crystal  space group  system  functional  remark  conductance in the ballistic limit [G₀]  ballistic conductance per unit area [×10¹⁵ S/m²]  ballistic conductance per unit area relative to bulk  conductivity normalised by its bulk value at the same constant τ  G↑/(G↑ + G↓) in the ballistic limit (↑ = majority spin) [%]
ScAl  Pm-3m  freestanding [110]-oriented nanowire, 1.01 nm in diameter,, wire stoichiometry Al10Sc10, 20 atoms in the 1D unit cell, temperature 300 K, axial current flow  RPBE on rescaled r2SCAN geometries  not checked against measurements; very sensitive to the Fermi level  1.81  0.170  0.438  0.153  60